First-principles data

Task: estimate the r2SCAN meta-GGA result for the oxygen interstitial (O_i) in the vicinity of the Al2O3–4H-SiC(0001) interface (4.6 Å into the amorphous Al2O3 from interface 2, the C face, (000-1), of 4H-SiC against Al2O3, bonded to 3 Al at charge -2) (remark: one site in one model; shallow levels aren't counted).
Answer: stable net charge throughout the forbidden gap of the 4H polytype of SiC -2 e

Task: estimate the HISS result for a Si dangling bond (backed by three C) with added NH2 near the interface of SiO2 on the polar faces of 4H-SiC (model 3) (0.7 Å into the 4H-SiC from interface 1, the Si face, (0001), of 4H-SiC against SiO2) (remark: one site in one model; shallow levels aren't counted; a lower structure may be missing; its depth differs with its charge).
Answer: stable net charge throughout the forbidden gap of the 4H polytype of SiC 0.00 e